Computed values

Q: What does HSE give for the (101) surface of MoAl4 (space group I4/m) (12.4 Å film)?
A: The work function is 4.21 eV.

Task: estimate the SevenNet-l3i5 (machine-learned potential) result for a Co_Ni center in PtPdNi2Si2 (space group #99) (1/8 substitution).
Answer: substitution energy E_sub 0.04 eV

Q: What does r²SCAN give for a neutral Li interstitial in LaTl5S4 (space group P-1) (30-atom cell)?
A: The largest displacement of a host atom is 0.816 Å.

Q: What does GGA-PBEsol give for a V_Ge⁰ center (4-fold site) in Sr2Zn4AlGe3 (space group #115) (30-atom host supercell, chemical potentials taken from the elemental phases)?
A: The formation energy E_f is 1.39 eV.

Task: estimate the N12 result for a Zn_Sn⁰ center in ZnGa2SnN4 (space group #82) (40-atom host supercell, chemical potentials taken from the elemental phases) (remark: doubtful: it includes the strain energy of another functional's geometry).
Answer: formation energy E_f 2.97 eV

Q: What does HSE give for PdPtNiTe6 (space group #149) (remark: doubtful: it includes the strain energy of another functional's geometry)?
A: The formation energy from the elements is -0.39 eV atom⁻¹.

Q: What does GGA-PBEsol give for a Cl_Se center (next to 3 Ta) in a sheet of TaMoSe4 (1/24 substitution)?
A: The substitution energy E_sub is -0.75 eV.

Q: What does vdW-DF-C09 give for Zr substituting for Sc (8-fold site) in Sc4IrPt2Zn (space group R-3m) (1 in 16)?
A: The mean density of states in a window of roughly ±0.4 eV centred on EF is 0.647 states/eV per atom.